{"formula": "WSnMo2S8", "sg": "P-6m2", "xc": "HSE06+D3(BJ)", "energy of formation [eV/atom]": -0.8}
{"formula": "HfZr3Ag2", "sg": "P4mm", "xc": "vdW-DF-cx", "energy of formation [eV/atom]": -0.1}
{"formula": "FrFeF6", "sg": "R-3m", "xc": "DFT-LDA", "energy of formation [eV/atom]": -2.3}
{"formula": "AgInSn", "sg": "Pmc2_1", "xc": "r2SCAN+D3(BJ)", "remark": "doubtful: it includes the strain energy of another functional's geometry", "energy of formation [eV/atom]": 0.0}
{"formula": "CaLaAu2", "sg": "Fm-3m", "xc": "SevenNet-0 (machine-learned potential)", "energy of formation [eV/atom]": -0.8}
{"formula": "HfSi2", "sg": "P6_222", "xc": "r²SCAN", "energy of formation [eV/atom]": -0.5}
{"formula": "Na2H6GeO6", "sg": "R-3", "xc": "GGA-PBEsol", "energy of formation [eV/atom]": -1.4}
{"formula": "zircon-type ScVO4", "sg": "I41/amd", "xc": "HSE", "energy of formation [eV/atom]": -3.1}
{"formula": "YCo2B2", "sg": "Fddd", "xc": "SevenNet-l3i5 (machine-learned potential)", "energy of formation [eV/atom]": -0.6}
{"formula": "LaCuTe", "sg": "P4/nmm", "xc": "PET-OMat-S (machine-learned potential)", "energy of formation [eV/atom]": -0.8}
{"formula": "Bi2Sn3Sb6", "sg": "R3m", "xc": "SevenNet-l3i5 (machine-learned potential)", "energy of formation [eV/atom]": 0.0}
{"formula": "Cd2HgS2Se", "sg": "Imm2", "xc": "r²SCAN", "energy of formation [eV/atom]": -0.6}